{"compound": "Mg2CdTe3 (magnesium cadmium telluride)", "space_group": "#36", "method": "DFT-PBEsol", "minimum optical phonon frequency ω_min at the Γ point (imaginary modes negative) [cm-1]": 31.74}
{"compound": "ZrSn2Se6 (zirconium tin selenide)", "space_group": "#148", "method": "HSE06+D3(BJ)", "minimum optical phonon frequency ω_min at the Γ point (imaginary modes negative) [cm-1]": 14.63}